Relaxed structures from a DFT study of the P vacancy at the In core of the Lomer edge dislocation in InP (F-43m)

They can include metastable forms and reference structures, such as a clean host or a free molecule. Learned potentials proposed many of the starting structures, and made any amorphous part.

The defect in the dipole's cell (In280P279, charge +3), relaxed in r2SCAN:
559
Lattice="20.6708 -20.9767 -2.0937 20.6722 20.9767 2.0832 0 0 16.707" pbc="T T T"
P 10.958 -5.485 -0.059
P 6.991 -5.378 -0.062
In 20.706 -18.764 -0.009
P 22.868 -17.26 -0.011
P 18.733 -17.212 -0.008
In 21.26 -12.771 -0.007
In 25.398 -12.794 -0.006
In 17.205 -12.65 -0.005
In 13.132 -12.464 -0.006
P 23.345 -11.261 -0.006
P 27.551 -11.336 -0.007
P 19.276 -11.201 -0.006
P 11.02 -11.114 -0.005
P 15.225 -11.102 -0.006
In 8.941 -6.947 0.03
In 13.037 -6.879 -0.036
In 17.176 -6.835 -0.007
In 21.192 -6.74 -0.008
In 25.352 -6.729 -0.007
In 29.583 -6.64 -0.008
In 33.813 -6.639 -0.009
P 15.084 -5.438 -0.001
P 19.104 -5.226 -0.009
P 23.223 -5.223 -0.007
P 27.41 -5.171 -0.007
P 35.988 -5.17 -0.01
P 31.698 -5.056 -0.007
In 12.466 -1.298 -0.032
In 5.713 -0.859 0.002
In 1.574 -0.77 -0.002
In 16.322 -0.833 -0.001
In 20.475 -0.767 -0.005
In 24.685 -0.737 -0.007
In 28.97 -0.65 -0.008
In 38.709 -0.737 -0.011
In 34.425 -0.65 -0.01
In 9.729 -1.098 0.178
P 13.097 -8.306 2.048
P 20.228 -20.202 2.083
In 23.124 -15.779 2.077
In 19.003 -15.745 2.081
P 25.287 -14.315 2.079
P 21.11 -14.249 2.08
P 17.116 -14.083 2.082
In 19.29 -9.757 2.082
In 23.362 -9.758 2.082
In 27.547 -9.784 2.081
In 11.027 -9.719 2.082
In 15.198 -9.686 2.069
P 8.918 -8.364 2.092
P 17.257 -8.254 2.08
P 25.445 -8.251 2.081
P 21.305 -8.22 2.08
P 29.621 -8.196 2.08
In 10.988 -4.158 2.071
In 7.025 -4.035 2.064
In 14.985 -4.015 2.077
In 18.901 -3.769 2.081
In 23.017 -3.74 2.082
In 27.263 -3.66 2.081
In 36.127 -3.659 2.08
In 31.695 -3.505 2.08
P 9.047 -2.586 2.105
P 12.941 -2.605 2.092
P 5.243 -2.282 2.09
P 16.782 -2.277 2.08
P 20.875 -2.221 2.082
P 25.043 -2.207 2.082
P 38.345 -2.205 2.078
P 29.364 -2.116 2.081
P 34.026 -2.115 2.079
In 8.518 2.037 2.083
In 13.528 2.033 2.075
In 4.215 2.182 2.081
In 17.833 2.193 2.08
In 22.012 2.213 2.081
In 26.105 2.244 2.081
In 37.287 2.246 2.077
In 29.92 2.752 2.08
In 33.472 2.752 2.08
P 11.02 3.227 2.083
P 6.471 3.611 2.074
P 15.576 3.615 2.078
P 19.854 3.722 2.081
P 23.986 3.762 2.081
P 27.811 4.064 2.081
P 35.58 4.065 2.078
P 31.696 4.465 2.08
In 8.946 8.039 2.086
In 13.104 8.037 2.084
In 17.322 8.182 2.084
In 21.46 8.208 2.082
In 25.505 8.315 2.079
In 29.583 8.509 2.082
P 11.025 9.624 2.085
P 15.168 9.641 2.084
P 19.375 9.717 2.083
P 23.443 9.779 2.08
P 27.483 9.86 2.08
In 21.538 14.242 2.076
In 25.575 14.179 2.053
In 17.376 14.25 2.082
P 19.507 15.759 2.08
P 23.627 15.76 2.075
P 11.011 -5.577 4.148
In 12.387 -1.158 4.115
In 9.659 -1.147 4.135
P 25.471 12.746 4.144
In 20.7 -18.756 4.17
P 18.728 -17.204 4.173
P 22.861 -17.25 4.17
In 21.261 -12.774 4.171
In 25.401 -12.802 4.17
In 17.202 -12.646 4.167
In 13.136 -12.464 4.172
P 23.348 -11.266 4.17
P 27.552 -11.339 4.169
P 19.278 -11.201 4.171
P 11.025 -11.112 4.172
P 15.224 -11.093 4.158
In 8.935 -6.962 4.168
In 13.095 -6.95 4.159
In 17.194 -6.841 4.169
In 21.205 -6.746 4.17
In 25.358 -6.732 4.169
In 29.583 -6.642 4.169
In 33.806 -6.642 4.168
P 6.938 -5.448 4.155
P 15.099 -5.445 4.157
P 19.121 -5.231 4.168
P 23.233 -5.225 4.17
P 27.413 -5.172 4.169
P 35.975 -5.172 4.167
P 31.695 -5.056 4.168
In 1.554 -0.764 4.174
In 5.697 -0.842 4.165
In 16.345 -0.838 4.161
In 20.488 -0.765 4.169
In 24.691 -0.737 4.17
In 38.697 -0.735 4.166
In 28.971 -0.649 4.169
In 34.419 -0.649 4.168
P 7.913 0.637 4.169
P 14.125 0.633 4.163
P 3.747 0.746 4.175
P 18.297 0.748 4.17
P 22.486 0.77 4.17
P 26.701 0.826 4.171
P 36.688 0.828 4.167
P 30.579 1.374 4.17
P 32.812 1.374 4.169
In 11.023 4.849 4.161
In 6.666 5.115 4.17
In 15.385 5.117 4.168
In 19.595 5.202 4.168
In 23.712 5.227 4.169
In 27.696 5.495 4.169
In 35.693 5.498 4.166
In 31.696 5.816 4.168
P 8.921 6.463 4.172
P 13.127 6.461 4.17
P 17.433 6.666 4.171
P 21.61 6.731 4.17
P 25.597 6.886 4.168
P 29.589 7.123 4.17
P 33.8 7.127 4.166
In 11.025 11.19 4.173
In 15.174 11.194 4.171
In 19.361 11.222 4.169
In 23.438 11.236 4.159
In 27.485 11.255 4.167
P 17.276 12.728 4.17
P 13.101 12.781 4.173
P 21.417 12.763 4.165
In 19.698 17.237 4.172
In 23.801 17.206 4.172
P 21.834 18.759 4.171
In 7.014 -4.053 6.244
In 15.021 -4.048 6.244
P 9.111 -2.652 6.158
P 12.926 -2.644 6.16
In 13.515 2.045 6.221
In 8.537 2.054 6.223
In 17.833 2.203 6.247
P 23.443 9.786 6.25
P 20.225 -20.199 6.26
In 23.125 -15.779 6.263
In 18.999 -15.738 6.262
P 25.288 -14.315 6.264
P 21.112 -14.248 6.262
P 17.113 -14.073 6.261
In 19.295 -9.757 6.26
In 23.365 -9.761 6.257
In 27.549 -9.785 6.257
In 11.022 -9.719 6.26
In 15.222 -9.714 6.257
P 8.913 -8.357 6.253
P 13.12 -8.341 6.252
P 17.262 -8.254 6.26
P 25.448 -8.252 6.258
P 21.311 -8.222 6.258
P 29.62 -8.197 6.257
In 11.022 -4.253 6.266
In 18.912 -3.775 6.256
In 23.021 -3.743 6.258
In 27.264 -3.661 6.258
In 36.124 -3.661 6.256
In 31.694 -3.506 6.257
P 5.254 -2.281 6.257
P 16.786 -2.279 6.253
P 20.879 -2.22 6.257
P 25.044 -2.207 6.258
P 38.342 -2.205 6.255
P 29.364 -2.116 6.258
P 34.025 -2.116 6.256
In 4.213 2.203 6.25
In 22.013 2.216 6.257
In 26.104 2.246 6.259
In 37.285 2.249 6.255
In 29.919 2.754 6.258
In 33.471 2.754 6.258
P 11.024 3.242 6.254
P 6.476 3.618 6.268
P 15.57 3.618 6.265
P 19.856 3.729 6.26
P 23.986 3.765 6.259
P 27.811 4.066 6.259
P 35.579 4.068 6.256
P 31.695 4.468 6.258
In 8.946 8.036 6.261
In 13.102 8.035 6.259
In 17.32 8.18 6.259
In 21.461 8.211 6.256
In 25.5 8.314 6.257
In 29.583 8.514 6.255
P 11.024 9.622 6.261
P 15.166 9.639 6.26
P 19.372 9.717 6.258
P 27.479 9.86 6.255
In 25.518 14.13 6.252
In 17.358 14.243 6.26
In 21.508 14.229 6.259
P 23.591 15.743 6.258
P 19.482 15.752 6.26
P 18.733 -17.208 8.349
In 21.259 -12.77 8.349
In 25.399 -12.793 8.348
In 13.136 -12.464 8.349
P 23.345 -11.26 8.348
P 27.552 -11.336 8.347
P 19.276 -11.199 8.35
P 11.024 -11.112 8.349
In 8.916 -6.985 8.347
In 17.192 -6.838 8.349
In 21.204 -6.747 8.348
In 25.358 -6.733 8.346
In 29.583 -6.642 8.346
In 33.806 -6.642 8.345
P 11.01 -5.617 8.349
P 15.094 -5.434 8.348
P 19.12 -5.23 8.348
P 23.232 -5.225 8.347
P 27.412 -5.172 8.346
P 35.976 -5.172 8.345
P 31.695 -5.056 8.345
In 9.068 -1.517 8.332
In 12.946 -1.51 8.34
In 5.623 -0.841 8.35
In 16.414 -0.839 8.346
In 20.501 -0.771 8.348
In 24.693 -0.737 8.347
In 38.695 -0.736 8.344
In 28.971 -0.649 8.346
In 34.419 -0.649 8.345
P 14.099 0.662 8.348
P 18.319 0.774 8.348
P 22.489 0.774 8.348
P 26.702 0.826 8.348
P 36.688 0.83 8.344
P 30.579 1.374 8.346
P 32.811 1.374 8.346
In 11.023 4.849 8.347
In 19.596 5.206 8.349
In 23.71 5.228 8.348
In 27.697 5.499 8.346
In 35.695 5.498 8.345
In 31.695 5.819 8.345
P 21.61 6.737 8.349
P 25.596 6.888 8.347
P 29.589 7.129 8.345
P 33.802 7.128 8.344
In 11.024 11.189 8.35
In 15.168 11.191 8.349
In 19.35 11.216 8.348
In 23.42 11.218 8.348
In 27.482 11.253 8.342
P 17.268 12.725 8.349
P 25.45 12.723 8.347
P 13.097 12.78 8.35
P 21.404 12.754 8.348
In 19.693 17.234 8.348
In 23.798 17.199 8.345
P 21.835 18.757 8.345
In 20.706 -18.761 8.352
P 22.871 -17.258 8.354
In 17.201 -12.644 8.354
P 15.222 -11.09 8.36
In 13.114 -6.972 8.353
P 6.946 -5.436 8.352
In 1.539 -0.771 8.352
P 7.944 0.669 8.352
P 3.723 0.774 8.352
In 6.669 5.119 8.357
In 15.383 5.122 8.352
P 8.923 6.464 8.353
P 13.125 6.463 8.351
P 17.432 6.669 8.351
P 20.243 -20.21 10.441
In 23.125 -15.774 10.439
In 19.002 -15.742 10.438
P 25.286 -14.309 10.435
P 21.11 -14.246 10.437
P 17.115 -14.081 10.438
In 19.289 -9.755 10.438
In 23.361 -9.755 10.437
In 27.548 -9.782 10.436
In 11.026 -9.724 10.439
P 8.916 -8.367 10.434
P 17.255 -8.251 10.439
P 21.303 -8.217 10.439
P 25.445 -8.25 10.436
P 29.621 -8.195 10.435
In 10.986 -4.279 10.446
In 18.903 -3.776 10.438
In 23.016 -3.742 10.436
In 27.262 -3.661 10.434
In 36.128 -3.66 10.433
In 31.696 -3.506 10.434
P 5.255 -2.284 10.441
P 16.774 -2.278 10.442
P 20.871 -2.221 10.439
P 25.041 -2.208 10.436
P 38.347 -2.206 10.433
P 29.364 -2.117 10.435
P 34.027 -2.116 10.434
In 17.828 2.201 10.449
In 22.011 2.214 10.439
In 26.104 2.246 10.436
In 37.288 2.247 10.434
In 29.92 2.754 10.434
In 33.472 2.754 10.434
P 11.022 3.242 10.449
P 15.561 3.61 10.439
P 19.852 3.726 10.438
P 23.985 3.764 10.437
P 27.811 4.066 10.434
P 35.58 4.067 10.434
P 31.696 4.467 10.433
In 8.947 8.041 10.441
In 13.102 8.039 10.44
In 17.321 8.184 10.439
In 21.461 8.212 10.44
In 25.502 8.316 10.435
In 29.583 8.514 10.435
P 11.025 9.626 10.44
P 15.167 9.641 10.439
P 19.374 9.719 10.44
P 23.444 9.786 10.444
P 27.48 9.862 10.434
In 25.521 14.135 10.438
In 17.359 14.243 10.438
In 21.509 14.229 10.436
P 23.593 15.744 10.435
P 19.484 15.752 10.437
In 15.202 -9.692 10.453
P 13.099 -8.311 10.472
In 7.001 -4.072 10.47
In 15.011 -4.049 10.451
P 12.897 -2.665 10.516
P 9.092 -2.644 10.523
In 8.545 2.041 10.476
In 13.504 2.038 10.471
In 4.221 2.189 10.458
P 6.486 3.604 10.451
In 9.742 -1.048 12.42
In 20.707 -18.759 12.526
P 22.868 -17.255 12.524
P 18.733 -17.209 12.525
In 21.259 -12.77 12.525
In 25.399 -12.793 12.524
In 17.204 -12.65 12.527
In 13.131 -12.463 12.529
P 23.344 -11.26 12.524
P 27.551 -11.335 12.524
P 19.275 -11.2 12.525
P 11.02 -11.11 12.531
P 15.224 -11.101 12.532
In 8.936 -6.968 12.508
In 17.181 -6.841 12.53
In 21.192 -6.74 12.528
In 25.352 -6.729 12.525
In 29.583 -6.64 12.524
In 33.814 -6.639 12.523
P 15.082 -5.445 12.537
P 19.103 -5.225 12.532
P 23.223 -5.222 12.526
P 27.41 -5.171 12.524
P 35.988 -5.17 12.522
P 31.698 -5.056 12.522
In 5.7 -0.867 12.541
In 1.571 -0.77 12.535
In 16.336 -0.838 12.534
In 20.479 -0.767 12.528
In 24.686 -0.738 12.525
In 28.97 -0.651 12.524
In 38.709 -0.737 12.522
In 34.425 -0.649 12.522
P 14.1 0.625 12.542
P 3.766 0.733 12.541
P 18.287 0.746 12.529
P 22.479 0.767 12.526
P 26.698 0.824 12.524
P 36.697 0.824 12.522
P 30.58 1.372 12.521
P 32.813 1.372 12.522
In 11.023 4.858 12.539
In 6.665 5.126 12.534
In 15.385 5.122 12.527
In 19.595 5.203 12.527
In 23.713 5.228 12.525
In 27.696 5.496 12.522
In 35.692 5.499 12.522
In 31.696 5.817 12.521
P 8.921 6.469 12.53
P 13.127 6.466 12.529
P 17.433 6.668 12.525
P 21.61 6.732 12.526
P 25.598 6.888 12.524
P 29.589 7.125 12.521
P 33.8 7.129 12.522
In 11.026 11.192 12.529
In 15.174 11.195 12.528
In 19.362 11.223 12.529
In 23.439 11.237 12.534
In 27.482 11.249 12.526
P 17.277 12.729 12.529
P 25.473 12.748 12.545
P 13.101 12.782 12.528
P 21.418 12.764 12.531
In 19.699 17.235 12.525
In 23.801 17.199 12.524
P 21.839 18.758 12.527
In 13.046 -6.903 12.566
P 10.961 -5.513 12.612
P 6.993 -5.388 12.603
In 12.473 -1.258 12.617
P 7.914 0.611 12.573
P 20.244 -20.212 14.609
In 23.124 -15.777 14.612
In 19.003 -15.743 14.613
P 25.282 -14.306 14.612
P 21.11 -14.247 14.612
P 17.116 -14.082 14.614
In 19.29 -9.756 14.614
In 23.361 -9.757 14.613
In 27.547 -9.781 14.612
In 11.006 -9.711 14.618
In 15.207 -9.699 14.617
P 8.917 -8.329 14.626
P 13.102 -8.332 14.624
P 17.257 -8.255 14.616
P 21.304 -8.219 14.613
P 25.445 -8.25 14.612
P 29.621 -8.195 14.611
In 10.513 -3.974 14.624
In 14.871 -4.042 14.623
In 7.572 -3.892 14.624
In 18.834 -3.762 14.616
In 22.99 -3.737 14.613
In 27.255 -3.659 14.612
In 36.157 -3.659 14.61
In 31.702 -3.508 14.611
P 12.726 -2.737 14.623
P 5.556 -2.34 14.623
P 16.674 -2.294 14.618
P 20.829 -2.228 14.614
P 25.026 -2.21 14.612
P 38.397 -2.214 14.609
P 29.363 -2.119 14.611
P 34.044 -2.12 14.61
In 13.528 2.045 14.629
In 8.537 2.067 14.634
In 4.219 2.194 14.623
In 17.832 2.197 14.618
In 22.011 2.214 14.614
In 26.104 2.245 14.612
In 37.288 2.247 14.609
In 29.92 2.752 14.61
In 33.472 2.753 14.61
P 11.026 3.239 14.619
P 6.473 3.621 14.619
P 15.577 3.621 14.615
P 19.854 3.724 14.613
P 23.986 3.762 14.612
P 27.812 4.063 14.61
P 35.58 4.065 14.609
P 31.696 4.466 14.609
In 8.947 8.042 14.62
In 13.103 8.039 14.618
In 17.322 8.183 14.614
In 21.461 8.209 14.613
In 25.506 8.316 14.614
In 29.583 8.51 14.61
P 11.025 9.626 14.617
P 15.168 9.642 14.616
P 19.375 9.718 14.614
P 23.444 9.78 14.613
P 27.484 9.861 14.617
In 21.538 14.242 14.621
In 25.57 14.171 14.641
In 17.376 14.25 14.618
P 19.508 15.759 14.619
P 23.629 15.76 14.624
P 7.929 0.605 16.678
P 14.082 0.613 16.696
P 3.767 0.732 16.697
P 18.283 0.742 16.699
P 22.478 0.766 16.7
P 26.698 0.823 16.7
P 36.697 0.824 16.695
P 30.58 1.372 16.699
P 32.813 1.372 16.698
In 11.023 4.848 16.71
In 6.662 5.13 16.704
In 15.389 5.125 16.703
In 19.595 5.202 16.702
In 23.712 5.226 16.701
In 27.697 5.494 16.699
In 35.694 5.497 16.697
In 31.694 5.815 16.698
P 8.922 6.466 16.705
P 13.126 6.463 16.704
P 17.436 6.671 16.702
P 21.61 6.731 16.701
P 25.598 6.884 16.7
P 29.589 7.124 16.699
P 33.8 7.124 16.698
In 11.026 11.191 16.705
In 15.175 11.195 16.704
In 19.36 11.221 16.702
In 23.433 11.225 16.701
In 27.504 11.262 16.703
P 17.278 12.728 16.703
P 25.467 12.725 16.702
P 13.102 12.782 16.704
P 21.418 12.759 16.702
In 19.777 17.244 16.703
In 23.997 17.211 16.704
P 21.971 18.733 16.702
